Task: estimate the scalar-relativistic ωB97M-V result for an isolated pair of neutral Be and K atoms (lowest electronic state found, relative to the separate atoms) (remark: not checked against measurements).
Answer: interaction energy at a separation of 0.7 Å 102.8 eV, interaction energy at a separation of 0.8 Å 69.06 eV, interaction energy at a separation of 0.9 Å 45.97 eV, interaction energy at a separation of 1 Å 30.72 eV, interaction energy at a separation of 1.1 Å 20.94 eV and interaction energy at a separation of 1.2 Å 14.72 eV

Q: What does scalar-relativistic MP2 give for the technetium–indium neutral-atom pair in isolation (lowest state found, referenced to the free atoms) (remark: not checked against measurements)?
A: The interaction energy at a separation of 0.4 Å is 5720.9 eV, the interaction energy at a separation of 0.45 Å is 4092.2 eV, the interaction energy at a separation of 0.5 Å is 3031.7 eV, the interaction energy at a separation of 0.6 Å is 1737.5 eV, the interaction energy at a separation of 0.7 Å is 1006.2 eV and the interaction energy at a separation of 0.8 Å is 588.2 eV.